Q: What does DFT (r2SCAN) give for Ta at the Σ7 (321)[-111] symmetric tilt grain boundary in bcc Mo (substituting on the most open Mo site, one solute atom per 0.93 nm²) (remark: this method missed its lab check)?
A: The E_seg relative to a substitutional site in bulk Mo (negative if bound) is -0.16 eV.

Q: What does hybrid DFT (HSE06) give for an interstitial Au atom in β-Si3N4 in P63/m (net spin moment: 0 μB for charge +1, 1 μB for charge 0) (remark: such values missed their lab check)?
A: The relaxation energy in charge state +1, from the equilibrium geometry of charge state 0 is 0.93 eV, the Huang-Rhys parameter for charge state +1, from the relaxed geometry of charge state 0 is 14, the effective vibrational quantum ħΩ at charge +1 along the generalized coordinate Q between charge states +1 and 0 is 58 meV, the relaxation energy in charge state 0, from the equilibrium geometry of charge state +1 is 1.00 eV, the Huang-Rhys parameter for charge state 0, from the relaxed geometry of charge state +1 is 15 and the effective vibrational quantum ħΩ at charge 0 along the generalized coordinate Q between charge states +1 and 0 is 57 meV.

Q: What does DFT (r2SCAN) give for the aluminum nitride AlN in P63mc (WZ, (10-10)[-12-10] shear loading, other σij = 0)?
A: The lowest Christoffel eigenvalue ρv² over all propagation directions at 21% shear strain is 18.8 GPa.

Q: What does scalar-relativistic MP2 give for the strontium–osmium neutral-atom pair in isolation (zero of energy at infinitely separated atoms, lowest electronic state obtained) (remark: not checked against measurements; lacks spin-orbit coupling, which matters here; less sure, as one determinant describes the pair poorly)?
A: The interatomic potential energy U(r) at r = 2.2 Å is -0.470 eV.

Q: What does scalar-relativistic CCSD(T) give for the aluminum–iron neutral-atom pair in isolation (zero of energy at infinitely separated atoms, lowest electronic state obtained) (remark: not checked against measurements)?
A: The interatomic potential energy U(r) at r = 1 Å is 56.65 eV, the interatomic potential energy U(r) at r = 1.4 Å is 10.01 eV, the interatomic potential energy U(r) at r = 1.5 Å is 6.447 eV, the interatomic potential energy U(r) at r = 1.6 Å is 4.002 eV, the interatomic potential energy U(r) at r = 2 Å is -0.244 eV and the interatomic potential energy U(r) at r = 2.2 Å is -0.844 eV.

Q: What does harmonic transition-state theory on rev-vdW-DF2 give for the elementary step CH2CH* → CH2* + CH* on Si-terminated IrSi(011) (b < a < c setting) (remark: this method missed its lab check on barriers)?
A: The log10 of the forward rate constant in s⁻¹ at 200 °C is -2.5, the log10 of the forward rate constant in s⁻¹ at 300 °C is 0.2, the log10 of the forward rate constant in s⁻¹ at 400 °C is 2.1 and the log10 of the reverse reaction rate per site in s⁻¹ at unit coverages and 300 °C is 7.1.

Task: estimate the transition-state theory on optB88-vdW//r2SCAN+rVV10 result for the reaction O-[C3H9Si]* + MoO2Cl2 → O-MoOCl2(O[C3H9Si])* at a full inhibitor layer of hexamethyldisilazane (bound by SiMe3(NHSiMe3) + H* → SiC3H9* + SiC3H11N; 2.8 per nm²) on a-SiO2 (4.1 OH/nm²) (in-plane cell area 1.45 nm², pressure of the gas 10 Pa) (remark: not checked against measurements; one patch of a glass that a learned potential made; the product can fall back, so it assumes a further step that takes 1 s; the slab has a lower form; with estimated vibrations).
Answer: log10 of the site-normalised net rate (s⁻¹) at 250 °C, parallel reactions not considered -10.7, log10 of the site-normalised net rate (s⁻¹) at 400 °C, parallel reactions not considered -11.1 and log10 of the site-normalised net rate (s⁻¹) at 550 °C, parallel reactions not considered -11.7

Task: estimate the B3LYP-D4/C-PCM with no outer waters result for [ZrF3(OH)2(H2O)]- in aqueous media (geometry: octahedral, multiplicity: 1).
Answer: length of the O–H bond to the most positive H atom 0.971 Å, ZPE 137.1 kJ mol⁻¹ and CN(Zr) 6

Task: estimate the RPBE//r2SCAN+rVV10 result for the reaction C4H9S* + H2O → BuSH + OH* at a full inhibitor layer of butanethiol (bound by BuSH → C4H9S* + ½ H2; 6.1 per nm²) on bare Co(0001) (1.47 nm² cell) (remark: r2SCAN+rVV10 missed its lab check on layers' densities and losses).
Answer: reaction energy to the adsorbed products, relative to the separated reactants 2.16 eV, ΔEr for non-interacting reactants going to non-interacting products 0.76 eV and energy required to desorb the gaseous product -1.40 eV

Q: What does DFT (r2SCAN) give for Ge in Fd-3m (under uniaxial tension along [110], all other stress components relaxed)?
A: The lateral strain ε_lat normal to the plane containing the load axis and [001] at 30% longitudinal tensile strain is -0.1 %.

Task: estimate the optB88-vdW//rev-vdW-DF2 result for atomic Si adsorbed on Al-terminated θ-CuAl2(001) (remark: the same calculation in rev-vdW-DF2 missed its lab check).
Answer: reaction energy of formation from gaseous SiH4 and gaseous H2 -0.36 eV

Task: estimate the r2SCAN+rVV10//rev-vdW-DF2 result for the reaction CH2CCH2* + O* → CH2CCH* + OH* on Ru(10-11) (remark: the same calculation in rev-vdW-DF2 missed its lab check).
Answer: Ea relative to separately adsorbed reactants 1.27 eV

Task: estimate the PBE0-D3(BJ)//ωB97X-D3(BJ) result for gaseous SiF4(NHMe2) (name: (dimethylamine)tetrafluorosilicon) (remark: not checked against measurements).
Answer: vertical ionization potential 11.45 eV and adiabatic ionisation energy (cation relaxes to weakly associated fragments) 8.34 eV

Q: What does RPBE on rescaled r2SCAN geometries give for interstitial Cl diffusion in PtAl2 intermetallic in Fm-3m (remark: not checked against measurements; a lower, broken-up form of the interstitial isn't counted; an unconverged hop may be higher; the barrier differs much at the rougher settings that chose the path)?
A: The migration energy for three-dimensional diffusion excluding zero-point energy is 0.27 eV and the activation energy for three-dimensional migration including r2SCAN zero-point energy is 0.27 eV.

Q: What does HSE06 on r2SCAN geometries give for an O atom (bonded to 2 Ga and 2 Zn; 3.72 Å from the defect) at an O vacancy (charge 0; the missing O was bonded to 2 In, 1 Ga and 1 Zn; nearest metals Ga at 1.5 Å, Zn at 2.2 Å, In at 2.3 Å, In at 2.8 Å and Ga at 3.3 Å) in InGaZnO4 quenched into the amorphous state at 270 K ps⁻¹ (remark: such values missed their lab check; a learned potential made the glass)?
A: The C_Q(¹⁷O) is 2.73 MHz.

Task: estimate the transition-state theory on optB88-vdW//r2SCAN+rVV10 result for the reaction O-H* + GaMe3 → O-GaMe2* + CH4 (GaMe3 = trimethylgallium) on amorphous HfO2 with 6.7 OH per nm² (1.19 nm² cell, gas at 10 Pa) (remark: r2SCAN+rVV10 missed its lab check on sticking probabilities; one patch of a glass that a learned potential made).
Answer: log10 of the site-normalised net rate (s⁻¹) at 150 °C, parallel reactions not considered 4.2, log10 of the site-normalised net rate (s⁻¹) at 250 °C, parallel reactions not considered 3.3, log10 of the site-normalised net rate (s⁻¹) at 350 °C, parallel reactions not considered 2.5 and log10 of the site-normalised net rate (s⁻¹) at 450 °C, parallel reactions not considered 1.9